wurtzite AlN with Mg on 8.33% of the cation sites and Zr on 8.33% of the cation sites, (0001) film at +1% biaxial strain, one quasi-random Al40Mg4Zr4N48 cell, uniform polarization reversal through the layered hexagonal structure; HSE06 on r2SCAN+rVV10 geometries; calculated bandgap (at the transition state): 2.7 eV
H-passivated InN(0001) (2×2) surface with N adatoms, reaction GeH4(g) + H* → GeH3* + H2(g) (exchange with a surface group; the molecule's H atom bonds to the surface group's H atom, and the rest of the molecule stays on the surface) at a surface N adatom, 1.30 nm² cell; transition-state theory on HSE06-D3(BJ)//r2SCAN+rVV10 (remark: not checked against measurements; this method's largest rise lies between other states); log10 of the rate constant in s⁻¹ from the adsorbed state at 400 °C: -0.1; log10 of the rate constant in s⁻¹ from the adsorbed state at 550 °C: 1.9; log10 of the rate constant in s⁻¹ from the adsorbed state at 700 °C: 3.3
HZO (No. 7), H_i–Ti_Hf pair, polar orthorhombic phase, Hf and Zr in alternate (001) planes, charge 0, C1 symmetry, atom: the defect's H, with 1 O, 1 Ti and 1 Zr as neighbours; DFT-r2SCAN; highest single-atom vibrational wavenumber with all other atoms frozen: 3514 cm^-1; Einstein wavenumber along the intermediate principal axis (all other atoms fixed): 874 cm^-1; lowest principal Einstein frequency of the atom with the rest of the lattice held fixed: 748 cm^-1
a-InZnO (In:Zn = 1:2), Zn atom (neighbours O at 2.00, 2.03, 2.13, 2.18 and 2.23 Å; nearest metal Zn at 2.59 Å; 1.83 Å from the defect) at an O vacancy with one H 2.7 Å away (charge 0; as H on metal; the missing O was bonded to 1 In and 3 Zn; the metals nearest to the vacant site are Zn at 1.8 Å, Zn at 1.9 Å, Zn at 1.9 Å, In at 2.6 Å and In at 2.9 Å); DFT-r2SCAN (remark: a learned potential made the glass; it may ionize in a larger cell; this form is never the stable one in HSE06); s-like net spin within the atom's PAW radius: 0.006 electrons; on-site p spin magnetisation within the PAW radius: 0.009 electrons; d-orbital spin population in the atom's PAW sphere: 0.014 electrons
3C-gallium phosphide, point defect Ga_P, charge 0, spin 1, about C3v symmetry, nucleus: Ga with 4 Ga at 2.35 to 2.50 Å, part of the defect and with the most spin; r2SCAN on HSE06 geometries (remark: the ground state is unsure; the isotropic part lacks core polarization; in a test radical the isotropic part was over 25% off the all-electron value); gallium-69 contact hyperfine constant: -127 MHz; dipolar hyperfine coupling T(⁶⁹Ga) (A∥ = A_iso + 2T): -45.6 MHz
Si(110) with all other surface sites terminated by H, reaction SnH3* + H* → SnH2* + H2(g) (elimination from an adsorbed fragment; the group's H leaves with the other site's H) at two bonded surface atoms (Si-SnH3 and Si-H), 1.25 nm² cell; r2SCAN+rVV10 (remark: its k-points omit Γ, so the gap may be too wide; the path's product lies well above the lowest); E_HOMO − E_vac of the slab after the reaction step with any gaseous product removed: -4.68 eV; post-reaction slab LUMO (vs. vacuum, any volatile product removed): -3.83 eV
reaction Cu(hfac)2(g) + 21/4 O3(g) → Cu(s) + 5/2 CF4(g) + 7/4 CO2(g) + 23/4 CO(g) + 21/4 O2(g) + 2 HF(g), hfac: hexafluoroacetylacetonate; r2SCAN+rVV10//rev-vdW-DF2 (remark: this method missed its lab check, putting depositions too far uphill); ΔEel for the reaction: -16.39 eV; ΔrG at 200 °C, pi = 1 bar for every gas: -24.99 eV; ΔrG at 300 °C, pi = 1 bar for every gas: -26.67 eV; ΔrG at 400 °C, pi = 1 bar for every gas: -28.33 eV
diamond-cubic germanium (No. 227), F_i–Al_Ge pair, in its lowest form at each charge; DFT-r2SCAN; Ω_rel at q = 0: 18.0 Å^3; slope of the defect formation energy versus biaxial strain in the (001) plane (tensile positive) for charge state 0: -105 meV/%; dE_f/dε for uniaxial stress ∥ [110] (ε > 0 in tension, q = 0, min. over orientations): -79 meV/%; dE_f/dε for uniaxial stress ∥ [110] (ε > 0 in tension, q = 0, max. over orientations): -24 meV/%